Calculated properties

According to DFT-PBEsol, Al randomly substituted for Lu in Al$_{3}$Lu (No. 221) (23% of Lu sites, equivalent to 5.8 per 100 total lattice sites) has a d$_{min}$(Lu–Lu) of 4.04 Å, a minimum Lu–Al nearest-neighbor distance of 2.88 Å and a d$_{min}$(Al–Al) of 2.80 Å.